Computed values

With PET-OMAD-S (machine-learned potential), we obtain for intermetallic Ir<sub>2</sub>CuAl<sub>6</sub> [P-3m1, no. 164] a c<sub>44</sub> of 37.14 GPa, a Poisson's ratio (Voigt–Reuss–Hill average) of 0.343, a longitudinal wave velocity of the polycrystalline aggregate of 4.890 km s⁻¹, a v<sub>t</sub> (polycrystal) of 2.391 km s⁻¹ and a Debye temperature from elastic wave velocities of 314.6 K.